crystal	system	theory	remark	z_max(molecules) − z_max(uncoated surface), excluding H atoms [Å]
hydroxylated alpha-phase Al2O3 (1-102) carrying terminal OH at 4.1 nm⁻² and bridging OH at 4.1 nm⁻²	ordered monolayer of the silanetriol C18H40O3Si (O-H* + R-Si(OH)3 → O-Si(OH)2R* + H2O, R = octadecyl), 4.11 molecules per nm², 1 per cell	rev-vdW-DF2	this kind of calculation missed its lab check; the silanes aren't cross-linked	17.2
adsorbate-free RuAl(110)	ordered monolayer of the thiol C6H5F9S (R-SH → RS* + ½ H2, R = 1H,1H,2H,2H-perfluorohexyl), 2.28 molecules per nm², 2 per cell	rev-vdW-DF2	this kind of calculation missed its lab check; r2SCAN+rVV10's magnetism here may be an artefact	7.2
bare rutile SnO2(110)	ordered monolayer of the phosphonic acid C12H11O3P (R-PO(OH)2 → RPO3H* + H*, R = biphenyl-4-yl, H* on a surface anion), 4.66 molecules per nm², 2 per cell	rev-vdW-DF2	this kind of calculation missed its lab check; sensitive to the slab's thickness; not every molecule is bonded to the surface; protons moved, so the layer isn't quite the equation's product	10.7
bare (111)-oriented platinum surface	ordered monolayer of the phosphonic acid C10H6F17O3P (R-PO(OH)2 → RPO3* + H2, R = 1H,1H,2H,2H-perfluorodecyl), 3.75 molecules per nm², 1 per cell	rev-vdW-DF2	this kind of calculation missed its lab check	15.4
bare (111)-oriented silver surface	ordered monolayer of the sulfonic acid C10H5F17O3S (R-SO3H → RSO3* + ½ H2, R = 1H,1H,2H,2H-perfluorodecyl), 3.47 molecules per nm², 1 per cell	rev-vdW-DF2	this kind of calculation missed its lab check	15.0
bare MgO(100)	ordered monolayer of the phosphonic acid C12H27O3P (R-PO(OH)2 → RPO3H* + H*, R = dodecyl, H* on a surface anion), 3.25 molecules per nm², 2 per cell	rev-vdW-DF2	this kind of calculation missed its lab check	12.5
H-capped Si(111) (every first-layer Si bearing a single H)	ordered monolayer of the alkene C13H24 (Si-H* + R-CH=CH2 → Si-CH2CH2R*, R = undec-10-enyl), 5.21 molecules per nm², 2 per cell	rev-vdW-DF2	this kind of calculation missed its lab check	16.9
adsorbate-free ZrN(100)	ordered monolayer of the phosphonic acid C6H7O3P (R-PO(OH)2 → RPO3H* + ½ H2, R = phenyl), 4.77 molecules per nm², 2 per cell	rev-vdW-DF2	this kind of calculation missed its lab check	7.0